Calculated properties

Crystal & Case & Functional & Remark & Result \\
\hline
reaction Ni(Me-amd)* → Ni* + Me-amd* on Si-terminated NiSi2(111) precovered with 5.2 Cl per nm² & 1.15 nm² cell, Me-amd: N,N'-dimethylacetamidinate & rev-vdW-DF2 & this method missed its lab check on clean surfaces' barriers & activation barrier relative to the adsorbed reactant 1.54 eV; reverse activation barrier from the separately adsorbed products 1.63 eV \\
hexagonal GaN & Ca atom occupying a Ga lattice site (Ca_Ga), charge +1, spin 1, about Cs symmetry, nucleus: Ga with 4 N at 1.93 to 1.95 Å, 4.68 Å from the atom with the most spin, mean of 2 alike & r2SCAN on HSE06 geometries & the isotropic part lacks core polarization; in a test radical the isotropic part was over 25% off the all-electron value & isotropic hyperfine parameter a(⁶⁹Ga) -9.72 MHz; Ga-69 dipolar hyperfine constant A_dip (A∥ = A_iso + 2A_dip) 1.50 MHz \\
Sn-substituted AlAs (F-43m, Al-site dopant fraction 6.25%, dopant concentration 1.4×10²¹ cm⁻³) & periodic charge-neutral doping, pristine r2SCAN lattice constants & r2SCAN & the same calculation in HSE06 missed its lab check & [m_opt(SOC) − m_opt(no SOC)]/m_opt(no SOC) for the rigid-band pristine host with the same number of electrons 0.0 % \\
Q³ α-cristobalite SiO₂(101) surface (4.9 SiOH nm⁻²) & band of the Si-O stretch of OH bonded to Si (mixed with the bend of OH bonded to Si; motion of the slab's own bonds; 6 modes per cell) at the reacting site after the step Hf-O-H* + TiCl4 → Hf-O-TiCl3* + HCl (earlier: HfCl4 binds at O-H and loses Cl as HCl, then H2O replaces the grafted group's Cl with OH, releasing HCl (three times)), lateral cell size 1.6 nm² & r2SCAN+rVV10 & such values missed their lab check in r2SCAN+rVV10; the product may have lower forms & intensity-weighted centroid of the harmonic frequencies 945 cm⁻¹; harmonic wavenumber ν̃ of the deuterated analogue (D instead of H) 921 cm⁻¹ \\